Calculated properties

We ran HSE06+D3(BJ) on V2Pt3S6Se4 [P3m1, no. 156] and found that its computed bandgap energy is 0.0 eV.
When CdZnSnO4 [Pmma, no. 51] is calculated with DFT (PBEsol), the lowest q = 0 optical phonon frequency ν_opt (minus sign if imaginary) is 43.65 cm⁻¹.
We ran HSE06 hybrid DFT on C14H18Br2At2N2 [P-1] (+1.5% uniaxial strain along [100]) and found that its computed smallest direct gap is 3.542 eV.
When Ni4TiSi3 [Cmm2, no. 35] is calculated with WC, the electronic DOS in a window of about ±0.2 eV centered on the Fermi energy is 0.396 states/eV per atom.
When Hg4ZnSe2Te3 [R3m] (+3% shear strain between [0001] and [1-100]) is calculated with r2SCAN meta-GGA, the E_strained − E_unstrained is 1.155 meV per atom and the shearing stress is 0.392 GPa.
When Cu4CdSn [C2/m, no. 12] is calculated with r2SCAN meta-GGA, the avg. NN distance at the Cd site (12 neighbors) is 2.819 Å.
When inverse perovskite Ca3SnO (-0.75% [111] uniaxial strain) is calculated with HSE06 hybrid DFT, the computed smallest direct gap is 0.438 eV, the E_strained − E_unstrained is 0.577 meV per atom and the uniaxial tensile stress (negative in compression) is -0.965 GPa.
When La3Pt2AuIn3 [P-62m, no. 189] is calculated with HSE06 hybrid DFT, the electronic DOS in a window of about ±0.2 eV centered on the Fermi energy is 0.519 states/eV per atom.
When MoFe2Pt3 [P4/mmm, no. 123] is calculated with MACE-MPA-0 (machine-learned potential), the lowest q = 0 optical phonon frequency ν_opt (minus sign if imaginary) is 64.96 cm⁻¹.
We ran GAM on Ba2FeTaO6 [P4/mmm, no. 123] (biaxial ε∥ = -0.8%, (001) plane) (remark: not the ground state) and found that its V/N is 14 A^3/atom.
We ran HSE06 hybrid DFT on Cu2Al2SiGeSe8 [C2] and found that its computed bandgap energy is 2.3 eV.
When V8Nb [I4/mmm] is calculated with DFT (PBEsol), the electronic DOS in a window of about ±0.2 eV centered on the Fermi energy is 1.592 states/eV per atom.
When HfTi2C2 [P63/mmc, no. 194] is calculated with DFT-LDA, the electronic DOS in a window of about ±0.2 eV centered on the Fermi energy is 0.423 states/eV per atom.
We ran PET-OMAD-S (machine-learned potential) on ordered In0.8Al0.1Ga0.1P0.6As0.4 [C2, no. 5] and found that its Voigt–Reuss–Hill shear modulus is 30.04 GPa, its Young's modulus (Voigt–Reuss–Hill average) is 77.54 GPa, its VRH Poisson's ratio is 0.291, its empirically predicted hardness HV is 4.536 GPa, its speed of sound (longitudinal, polycrystalline) is 4.554 km s⁻¹ and its transverse wave speed cT in a polycrystalline solid is 2.474 km s⁻¹.
When Mn3Fe2Co3 [Pmm2, no. 25] is calculated with HSE06 hybrid DFT, the net magnetic moment μ is 1.4 μ_B/atom.
When ordered Ba0.5Sr0.5SnBr6 [R-3m, no. 166] is calculated with SevenNet-0 (machine-learned potential) (remark: doubtful: it relaxed to a cell whose proportions differ from the given one's by over 8%), the V/N is 49 A^3/atom.